{"compound": "Pb4SSeTe2", "space_group": "Pmm2", "method": "PBE", "average volume per atom [Å³/atom]": 32.0}
{"compound": "Cl3S2SbSn2", "space_group": "Cmc21", "method": "HSE06@PBE", "calculated bandgap energy [eV]": 1.39}